DFT results

formula  space group  case  method  remark  result
La₃N₂S  P3̄m1, #164  (112̄0) surface plane, 9.5 Å film  r²SCAN  -  surface energy 1.18 J/m2
rock-salt LuBi  Fm-3m  Si substituting for Bi, 12.5% Si  GGA-PBEsol  -  density of states within about 0.4 eV of the Fermi level 0.245 states/eV per atom
LaOH  R3̄m, #166  (112̄0) surface plane, 6.0 Å film  HSE  -  distance between the film's outermost nuclei 4.148 Å; shortest distance between two atoms 2.270 Å
Zr₅Si₂As  Fmmm, #69  -  r²SCAN  -  lattice constant a 9.850 Å; lattice constant b 9.857 Å; lattice constant c 12.61 Å
Sn2As2Te5  P-3m1  P substituting for Te (next to 3 As and 3 Sn), 1 in 20  r2SCAN+rVV10  -  lattice constant a 4.209 Å; lattice constant c 16.96 Å; mean distance from the doped site to its 6 nearest neighbours 2.882 Å; change in volume per atom -2.223 %
La₂CoCuC  P4/mmm, #123  Ag at the Cu position, 1 in 6  HSE  -  substitution energy -0.23 eV
PtGaSi  P4/nmm, #129  -  GGA-PBEsol  -  density of states within about 0.4 eV of the Fermi level 0.318 states/eV per atom
Ba₂SrAlO  P4/mmm, #123  -  HSE  doubtful: the cell and its end members may not have kept one structure  energy of mixing from Ba3AlO and Sr3AlO in the Pm-3m structure 2.900 meV/atom
Ti₂TaBi  -  (110)-oriented film, about 12 Å thick  SOGGA  -  work function 4.17 eV
ScHfCo₂  P4/mmm, #123  (110) surface plane, 6.6 Å film  HSE  -  work function 4.28 eV
Hf₂Ge  I4/mcm, #140  As at the Ge position, 1 in 8  GGA-PBEsol  -  density of states within about 0.4 eV of the Fermi level 0.426 states/eV per atom
NbMo4  I4/m  Ta substituting for Nb, 1 in 5  r²SCAN  -  lattice constant a 7.111 Å; lattice constant c 3.174 Å; mean distance from the doped site to its 8 nearest neighbours 2.772 Å; change in volume per atom 0.023 %
SrMg₂P₂  P3̄m1, #164  (112̄0) surface plane, 10.7 Å film  HSE  -  electron affinity 2.60 eV
CoSeCl  C2/m  -  rVV10  doubtful: it relaxed to a cell whose proportions differ from the given one's by over 8%  bulk modulus 42 GPa
ZrFe₄Al₈  I4/mmm, #139  neutral vacant Al site (14-fold site), 26-atom cell, from the pure elements  r²SCAN  doubtful  formation energy 2.41 eV
Fe₂Pt  I4₁/amd, #141  -  PBEsol+DMFT  -  largest lasting moment of a d shell in the paramagnet 2.218 μB; largest instantaneous moment of a d shell 2.602 μB